First-principles data

AlN(0001) with a mixed 3:1 NH2:NH3 termination, one group on every top Al atom, reaction N-H* + Ru(EtCp)(dmpd) → N-Ru(EtCp)* + Hdmpd (Ru(EtCp)(dmpd) = (2,4-dimethylpentadienyl)(ethylcyclopentadienyl)ruthenium), 1.00 nm² cell by optB88-vdW//r2SCAN+rVV10 (remark: r2SCAN+rVV10 missed its lab check on barriers; a higher saddle may lie on the way; crowded by its periodic images; the polar slab has an unscreened field) => activation barrier from the adsorbed state 2.55 eV, transition-state energy relative to the separated reactants 1.57 eV
chlorine-terminated Ge(111) surface, reaction SiH2(g) + Cl* → SiH2Cl* (insertion in a surface bond) at a surface Ge atom, 1.25 nm² cell by RPBE//r2SCAN+rVV10 (remark: not checked against measurements; a barrierless path may exist; other bonds change too; the products lie above the transition state; the saddle covers only part of the step) => ΔE‡ (from the start of the path) 1.11 eV
clean W(110) surface, reaction Mo(NMe2)4 → C8H23MoN4* + H* (by C-H scission; Mo(NMe2)4 = tetrakis(dimethylamido)molybdenum), 1.13 nm² cell by optB88-vdW//r2SCAN+rVV10 (remark: r2SCAN+rVV10 missed its lab check on barriers; a lower, reacted state exists; other bonds change too; the adsorbed molecule has a nearly broken bond) => activation barrier from the adsorbed state 0.56 eV
hydroxylated m-ZrO2(-111) with 4.5 × 10¹⁴ bridging OH/cm², reaction O-H* + Hf(NEtMe)4 → O-Hf(NEtMe)3* + HNEtMe (Hf(NEtMe)4 = tetrakis(ethylmethylamido)hafnium), 1.33 nm² cell by ωB97M-V//r2SCAN+rVV10 (remark: r2SCAN+rVV10 missed its lab check on barriers; includes a rearrangement of the surface) => activation barrier from the adsorbed state 0.38 eV
otherwise clean Ge(001)-2×1 in which the first atom's dimer partner is one As atom, reaction Cl* + H* → HCl(g) (recombinative desorption) at neighbouring atoms of two dimers in one row (Ge-Cl and Ge-H), 2.56 nm² cell by rev-vdW-DF2//r2SCAN+rVV10 (remark: r2SCAN+rVV10 missed its lab check on barriers; no saddle was found) => activation energy 1.67 eV
Si(111):H (1 H per top Si), etch step (*Si)GeBr3 + HCl(g) → *SiH + GeBr3Cl(g) (HCl breaking the last Ge-Si back bond), 1.15 nm² cell by HSE06-D3(BJ)//r2SCAN+rVV10 (remark: r2SCAN+rVV10 missed its lab check on barriers) => activation energy from the adsorbed state 2.64 eV, transition-state energy relative to the separated reactants 2.37 eV, reverse activation energy relative to the adsorbed products 2.19 eV, effective activation energy E_a,eff (largest rise from any state to any subsequent state, desorption included) 2.64 eV
amorphous SiO2 with 4.1 OH groups per square nanometer, reaction O-H* + O-GaEt2* → (O)2GaEt* + C2H6 (later ligand exchange; following O-H* + GaEt3 → O-GaEt2* + C2H6; the grafted Ga is bonded to one O and one OH of the surface), 1.45 nm² cell by RPBE//r2SCAN+rVV10 (remark: r2SCAN+rVV10 missed its lab check on barriers; one patch of a glass that a learned potential made) => activation energy 1.15 eV, reverse activation energy from the adsorbed products 1.76 eV
β-Si3N4(0001) with surface group densities of 6.0 nm⁻² for OH and 6.0 nm⁻² for NH, etch step (*N)2(*NH)SiF + HF(g) + HF(g) → (*N)2SiF2···*NH2 + HF(g) (HF adding across the Si-N back bond (to *NH), with a second HF as the proton's relay), 1.50 nm² cell by HSE06-D3(BJ)//r2SCAN+rVV10 with a CCSD(T) cluster correction (remark: r2SCAN+rVV10 missed its lab check on barriers; a higher saddle may lie on the way; the surface is metastable, as it has a lower form) => activation energy from the adsorbed state 0.92 eV, transition-state energy relative to the separated reactants -0.03 eV, ΔE‡_rev (from an intermediate) 0.18 eV, effective activation energy E_a,eff (largest rise from any state to any subsequent state, desorption included) 1.33 eV
amorphous MoO3 with 4.1 OH/nm² (model of the native oxide on Mo), reaction O-H* + HfCpCl3 → O-Hf(C5H5)Cl2* + HCl (HfCpCl3 = trichloro(cyclopentadienyl)hafnium), 1.46 nm² cell by r2SCAN+rVV10 (remark: this method missed its lab check on barriers; one patch of a glass that a learned potential made) => activation barrier from the adsorbed state 0.60 eV, transition-state energy relative to the separated reactants -0.53 eV
otherwise H-covered 4H-SiC(000-1) with bilayer steps, reaction SiHCl(g) → SiHCl* (addition to dangling bonds; one Si atom bonds to the bare site) at a bare Si atom at a step's edge, a neighbouring Si bears H, 2.62 nm² cell by r2SCAN+rVV10 (remark: this method missed its lab check on barriers; no saddle was found) => ΔE‡ (from the start of the path) 0.00 eV
pristine TiN(100), reaction Ru(tmm)(CO)3 → Ru(tmm)(CO)2* + CO* (Ru(tmm)(CO)3 = tricarbonyl(trimethylenemethane)ruthenium) at a full inhibitor layer of butanal (bound by butanal → C4H7O* + ½ H2; 5.6 per nm²), 1.78 nm² cell by rev-vdW-DF2//r2SCAN+rVV10 (remark: not checked against measurements; a higher saddle may lie on the way; from a constrained structure, not a true saddle; its electronic state is in doubt; the inhibitors move aside, over an unknown barrier) => activation barrier from the adsorbed state 2.66 eV
2×1-reconstructed Si0.5Ge0.5(100) surface, one H per dimer atom, etch step (*Ge)2(*SiH)GeH + HCl(g) → (*Ge)2(*SiH)GeCl + H2(g) (HCl replacing H), 1.22 nm² cell by RPBE//r2SCAN+rVV10 (remark: r2SCAN+rVV10 missed its lab check on barriers; one random arrangement of the alloy) => activation energy from the adsorbed state 1.28 eV, transition-state energy relative to the separated reactants 1.42 eV, reverse activation energy from the adsorbed products 1.96 eV, E_a,overall (largest rise from any state to a later one, incl. desorption) 1.42 eV
amorphous Al2O3 surface bearing 7.2 OH groups per nm², reaction SiMe2(nBu)(NMe2) → SiMe2(nBu)* + NMe2* (SiMe2(nBu)(NMe2) = butyl(dimethylamino)dimethylsilane), 2.22 nm² cell by ωB97M-V//r2SCAN+rVV10 (remark: r2SCAN+rVV10 missed its lab check on barriers; one patch of a glass that a learned potential made; the slab has a lower form) => activation barrier from the adsorbed state 1.60 eV, transition-state energy relative to the separated reactants 0.03 eV
amorphous HfO2 surface bearing 6.7 OH groups per nm², reaction O-H* + Hf(OtBu)4 → O-Hf(OtBu)3* + tBuOH (Hf(OtBu)4 = tetrakis(tert-butoxo)hafnium) at a full inhibitor layer of butylphosphonic acid (bound by BuPO3H2 + OH* → PC4H10O3* + H2O; 3.3 per nm²), less one molecule per cell,, 1.19 nm² cell by ωB97M-V//r2SCAN+rVV10 (remark: not checked against measurements; a surface atom is drawn up, over an unknown barrier; an unconfirmed saddle; crowded by its periodic images; one patch of a glass that a learned potential made) => activation barrier from the adsorbed state 1.06 eV
hydroxylated anatase TiO2(001), with 4.7 terminal OH per nm², reaction O-Ti(OiPr)3* + H2O → O-Ti(OH)(OiPr)2* + iPrOH (co-reactant's ligand exchange; following O-H* + Ti(OiPr)4 → O-Ti(OiPr)3* + iPrOH; the grafted Ti is bonded to one O and one OH of the surface), 1.28 nm² cell by r2SCAN+rVV10 (remark: this method missed its lab check on barriers; a higher saddle may lie on the way; a lower path may exist; other bonds change too; the saddle covers only a later part of the step) => activation energy from the adsorbed state 0.52 eV, transition-state energy relative to the separated reactants -0.13 eV, reverse activation energy from the adsorbed products 0.03 eV, E_a,overall incl. desorption (largest energy increase from any state to a later one) 1.08 eV
bare Cu(111), reaction RuO4 → RuO4* (between the inhibitors) at a full inhibitor layer of butylamine (bound by BuNH2 → C4H10N* + ½ H2; 6.1 per nm²), 1.48 nm² cell by rev-vdW-DF2//r2SCAN+rVV10 (remark: not checked against measurements; the adsorbed precursor is ionized, so this holds only at about one per cell; the top may be a constrained point on the way into the layer) => activation barrier from the adsorbed state 1.77 eV
HfF4 surface with (100) orientation, ligand transfer F* + GeCl4 → Cl* + GeFCl3, which hands Cl to a top Hf atom (originally bonded to 6 F), 1.52 nm² cell by r2SCAN+rVV10 (remark: this method missed its lab check on barriers) => activation energy from the adsorbed state 0.67 eV, transition-state energy relative to the separated reactants 0.02 eV, reverse activation energy from the adsorbed products 0.43 eV, E_a,overall (largest rise from any state to a later one, incl. desorption) 0.96 eV
clean Ru(0001) surface, reaction SiMe2(nBu)(NMe2) → C8H20NSi* + H* (by C-H scission; SiMe2(nBu)(NMe2) = butyl(dimethylamino)dimethylsilane), 1.01 nm² cell by rev-vdW-DF2//r2SCAN+rVV10 (remark: r2SCAN+rVV10 missed its lab check on barriers; crowded by its periodic images) => activation barrier from the adsorbed state 0.32 eV, transition-state energy relative to the separated reactants -1.09 eV
amorphous SiOCN containing 11 atomic percent hydrogen (modeled as Si40O40N18C10H14), reaction Si-C + H2 → Si-H + H-C of one molecule with one Si-C bond, at the bond with the lowest transition state found by r2SCAN+rVV10 (remark: barely checked against measurements; the glass is a bond-switching model; probably about 0.2 eV too low, to judge by coupled cluster on molecules) => reaction barrier measured from the molecule's most stable state beside the bond 1.80 eV
amorphous Si:H at 10 at.% H concentration (cell composition H12Si108), reaction Si-Si + NH3 → Si-NH2 + H-Si of one molecule with one Si-Si bond, at the bond with the lowest transition state found by PBE0-D3(BJ) on r2SCAN+rVV10 geometries (remark: barely checked against measurements; a learned potential made the glass; probably about 0.2 eV too low, to judge by coupled cluster on molecules; includes the molecule's move from another atom, where it may react more easily) => reaction barrier measured from the molecule's most stable state beside the bond 1.73 eV
amorphous SiOC (9 at.% C, no H, modeled as Si42C10O64), reaction Si-O + H2O → Si-OH + H-O of one molecule with one Si-O bond, at the bond with the lowest transition state found by r2SCAN on r2SCAN+rVV10 geometries (remark: barely checked against measurements; the glass is a bond-switching model; probably about 0.2 eV too low, to judge by coupled cluster on molecules) => reaction barrier measured from the molecule's most stable state beside the bond 0.36 eV
glassy MgAl2O4, reaction Mg-O + H2O → Mg-OH + H-O of one molecule with one Mg-O bond, at one 2.14 Å bond picked for a low product, with the attacked Mg bonded to 5 O, and the leaving O to 2 Al and 2 Mg at angles of 106°, 116° and 130° to the bond by r2SCAN+rVV10 (remark: barely checked against measurements; a learned potential made the glass; other bonds change too; probably about 0.2 eV too low, to judge by coupled cluster on molecules; the search is unsure in glasses with a metal) => reaction barrier measured from the molecule's most stable state beside the bond 0.45 eV
GaAs(110), with one OH on each top Ga and one H on each top As, etch step *Ga + *AsH + HF(g) + HF(g) → *Ga-F + *AsH-H + HF(g) (HF splitting its H-F bond over Ga and AsH, with a second HF as the proton's relay), 1.35 nm² cell by HSE06-D3(BJ)//r2SCAN+rVV10 (remark: not checked against measurements; the surface is metastable, as it has a lower form) => activation energy from the adsorbed state 2.70 eV, transition-state energy relative to the separated reactants 0.95 eV, backward barrier from an intermediate 0.96 eV